{"compound": "low-density a-InGaZnO4 (ρ = 5.24 g/cm³)", "system": "O atom (bonded to 2 Ga and 2 Zn; to 2 Ga and 1 Zn without the defect; 2.75 Å from the defect) at an O vacancy holding two H (charge +2; as one H on metal and a hydroxyl; the missing O was bonded to 2 In and 2 Zn; nearest metals In at 2.0 Å, In at 2.2 Å, Zn at 2.2 Å, Zn at 2.3 Å and Ga at 3.4 Å)", "method": "HSE06 on r2SCAN geometries", "remark": "such values missed their lab check; a learned potential made the glass", "C_Q (e²qQ/h) of ¹⁷O [MHz]": 3.50}